Simulation summary

amorphous Hf<sub>23.3</sub>La<sub>9.2</sub>Si<sub>5.6</sub>Al<sub>2</sub>O<sub>29.9</sub>N<sub>29.9</sub> by r²SCAN+rVV10 (remark: a learned potential made the glass) -> harmonic heat capacity (500 K) 0.336 J/(g K), harmonic heat capacity (600 K) 0.348 J/(g K)
amorphous In<sub>23.7</sub>Ge<sub>6.9</sub>Sn<sub>5</sub>Zn<sub>2.7</sub>O<sub>61.8</sub> by r²SCAN+rVV10 (remark: a learned potential made the glass) -> harmonic heat capacity (100 K) 0.174 J/(g K), harmonic heat capacity (150 K) 0.251 J/(g K), harmonic heat capacity (200 K) 0.311 J/(g K), harmonic heat capacity (250 K) 0.355 J/(g K), harmonic heat capacity (300 K) 0.387 J/(g K), harmonic heat capacity (400 K) 0.428 J/(g K)
amorphous Ge<sub>2</sub>Te<sub>3</sub>Se<sub>5</sub> by r²SCAN+rVV10 (remark: a learned potential made the glass) -> harmonic heat capacity (500 K) 0.266 J/(g K), harmonic heat capacity (600 K) 0.267 J/(g K)
amorphous molybdenum-iron (77 at.% Mo and 23 at.% Fe) by r2SCAN (remark: a learned potential made the glass; some cells are partly ordered) -> harmonic heat capacity (500 K) 0.281 J/(g K), harmonic heat capacity (600 K) 0.283 J/(g K)
amorphous Ta<sub>2</sub>O<sub>5</sub> by r²SCAN+rVV10 (remark: a learned potential made the glass) -> harmonic heat capacity (100 K) 0.125 J/(g K), harmonic heat capacity (150 K) 0.184 J/(g K), harmonic heat capacity (200 K) 0.230 J/(g K), harmonic heat capacity (250 K) 0.265 J/(g K), harmonic heat capacity (300 K) 0.291 J/(g K), harmonic heat capacity (400 K) 0.326 J/(g K)
amorphous B<sub>22</sub>Si<sub>10.2</sub>Al<sub>5.7</sub>O<sub>62</sub> by r²SCAN+rVV10 (remark: a learned potential made the glass) -> harmonic heat capacity (500 K) 1.11 J/(g K), harmonic heat capacity (600 K) 1.19 J/(g K)
amorphous arsenic-antimony-tellurium-selenium (24 at.% As, 24 at.% Sb, 29 at.% Te and 23 at.% Se) by r²SCAN+rVV10 (remark: a learned potential made the glass) -> harmonic heat capacity (500 K) 0.241 J/(g K), harmonic heat capacity (600 K) 0.242 J/(g K)
amorphous iron-silicon-boron (76 at.% Fe, 8 at.% Si and 16 at.% B) by r2SCAN (remark: a learned potential made the glass) -> harmonic heat capacity (100 K) 0.232 J/(g K), harmonic heat capacity (150 K) 0.336 J/(g K), harmonic heat capacity (200 K) 0.399 J/(g K), harmonic heat capacity (250 K) 0.438 J/(g K), harmonic heat capacity (300 K) 0.463 J/(g K), harmonic heat capacity (400 K) 0.492 J/(g K)
amorphous Hf55Si34Al11 oxide by r²SCAN+rVV10 (remark: a learned potential made the glass) -> harmonic heat capacity (500 K) 0.440 J/(g K), harmonic heat capacity (600 K) 0.460 J/(g K)
amorphous germanium-arsenic-selenium (36 at.% Ge, 20 at.% As and 44 at.% Se) by r²SCAN+rVV10 (remark: a learned potential made the glass) -> harmonic heat capacity (500 K) 0.322 J/(g K), harmonic heat capacity (600 K) 0.324 J/(g K)
amorphous Si:H (12 at.% H, ρ = 2.167 g/cm³) by r²SCAN+rVV10 (remark: a learned potential made the glass) -> harmonic heat capacity (500 K) 0.883 J/(g K), harmonic heat capacity (600 K) 0.910 J/(g K)
amorphous C43Si31H26 at 1.889 g/cm³ by r²SCAN+rVV10 (remark: a learned potential made the glass) -> harmonic heat capacity (100 K) 0.192 J/(g K), harmonic heat capacity (150 K) 0.371 J/(g K), harmonic heat capacity (200 K) 0.550 J/(g K), harmonic heat capacity (250 K) 0.714 J/(g K), harmonic heat capacity (300 K) 0.857 J/(g K), harmonic heat capacity (400 K) 1.07 J/(g K)
amorphous iron-zirconium-tantalum-silicon (59 at.% Fe, 17 at.% Zr, 9 at.% Ta and 15 at.% Si) by r2SCAN (remark: a learned potential made the glass; some cells are partly ordered) -> harmonic heat capacity (500 K) 0.355 J/(g K), harmonic heat capacity (600 K) 0.359 J/(g K)
amorphous Ba-doped HfO<sub>2</sub> (19 cation % Ba) by r²SCAN+rVV10 (remark: a learned potential made the glass) -> harmonic heat capacity (100 K) 0.125 J/(g K), harmonic heat capacity (150 K) 0.179 J/(g K), harmonic heat capacity (200 K) 0.220 J/(g K), harmonic heat capacity (250 K) 0.251 J/(g K), harmonic heat capacity (300 K) 0.273 J/(g K), harmonic heat capacity (400 K) 0.301 J/(g K)
amorphous Hf<sub>24.7</sub>Al<sub>12.2</sub>O<sub>54.3</sub>N<sub>8.8</sub> by r²SCAN+rVV10 (remark: a learned potential made the glass) -> harmonic heat capacity (100 K) 0.123 J/(g K), harmonic heat capacity (150 K) 0.188 J/(g K), harmonic heat capacity (200 K) 0.241 J/(g K), harmonic heat capacity (250 K) 0.283 J/(g K), harmonic heat capacity (300 K) 0.315 J/(g K), harmonic heat capacity (400 K) 0.357 J/(g K)
amorphous In95Sn5 oxide by r²SCAN+rVV10 (remark: a learned potential made the glass) -> harmonic heat capacity (500 K) 0.413 J/(g K), harmonic heat capacity (600 K) 0.424 J/(g K)
amorphous SiN<sub>0.389</sub> (ρ = 2.377 g/cm³) by r²SCAN+rVV10 (remark: a learned potential made the glass) -> harmonic heat capacity (500 K) 0.888 J/(g K), harmonic heat capacity (600 K) 0.927 J/(g K)
amorphous Si82H18 at 2.341 g/cm³ by r²SCAN+rVV10 (remark: a learned potential made the glass) -> harmonic heat capacity (100 K) 0.307 J/(g K), harmonic heat capacity (150 K) 0.473 J/(g K), harmonic heat capacity (200 K) 0.606 J/(g K), harmonic heat capacity (250 K) 0.704 J/(g K), harmonic heat capacity (300 K) 0.774 J/(g K), harmonic heat capacity (400 K) 0.863 J/(g K)
amorphous Si33Se67 by r²SCAN+rVV10 (remark: a learned potential made the glass) -> harmonic heat capacity (100 K) 0.224 J/(g K), harmonic heat capacity (150 K) 0.279 J/(g K), harmonic heat capacity (200 K) 0.316 J/(g K), harmonic heat capacity (250 K) 0.340 J/(g K), harmonic heat capacity (300 K) 0.356 J/(g K), harmonic heat capacity (400 K) 0.374 J/(g K)
amorphous Hf<sub>18.5</sub>Al<sub>17.8</sub>O<sub>63.7</sub> by r²SCAN+rVV10 (remark: a learned potential made the glass) -> harmonic heat capacity (500 K) 0.450 J/(g K), harmonic heat capacity (600 K) 0.469 J/(g K)
amorphous Hf<sub>26.3</sub>Ba<sub>16.8</sub>O<sub>31.9</sub>N<sub>25</sub> by r²SCAN+rVV10 (remark: a learned potential made the glass) -> harmonic heat capacity (100 K) 0.133 J/(g K), harmonic heat capacity (150 K) 0.179 J/(g K), harmonic heat capacity (200 K) 0.213 J/(g K), harmonic heat capacity (250 K) 0.237 J/(g K), harmonic heat capacity (300 K) 0.255 J/(g K), harmonic heat capacity (400 K) 0.277 J/(g K)
amorphous Si<sub>22.9</sub>P<sub>8.9</sub>O<sub>68.2</sub> by r²SCAN+rVV10 (remark: a learned potential made the glass) -> harmonic heat capacity (500 K) 0.963 J/(g K), harmonic heat capacity (600 K) 1.03 J/(g K)
amorphous Sb26Te74 by r²SCAN+rVV10 (remark: a learned potential made the glass) -> harmonic heat capacity (500 K) 0.196 J/(g K), harmonic heat capacity (600 K) 0.197 J/(g K)
amorphous Zr<sub>14.2</sub>Hf<sub>12.8</sub>La<sub>7.6</sub>O<sub>65.4</sub> by r²SCAN+rVV10 (remark: a learned potential made the glass) -> harmonic heat capacity (500 K) 0.396 J/(g K), harmonic heat capacity (600 K) 0.408 J/(g K)